Calculated properties

[r2SCAN+U] NiIn2GeO6 in P1: formation energy = -1.76 eV per atom
[r2SCAN+rVV10] BiFeMoSbO7 in Cc: formation energy = -1.70 eV per atom